Calculated properties

At the DFT-PBEsol level, a neutral H interstitial in α-cristobalite SiO2 (space group P41212) (24-atom cell) shows a net μ_spin per cell of 1 μB and a maximum site-projected spin moment of 0.252 μB.
According to SCAN, a neutral vacant zinc site in rhombohedral MgZnO2 (space group R-3m, No. 166) (calculated in a cell of 28 atoms) has a net μ_spin per cell of 2 μB and a maximum site-projected spin moment of 0.150 μB.